crystal; case; functional; remark; final-state (FS) bond length of the new Si–O bond [Å]; final-state (FS) bond length of the new H–O bond [Å]
amorphous SiO2 with 4.1 OH/nm²; reaction O-H* + SiCl4 → O-SiCl3* + HCl, 1.45 nm² cell; r2SCAN+rVV10; "one patch of a glass that a learned potential made; the slab has a lower form"; 1.63; 0.97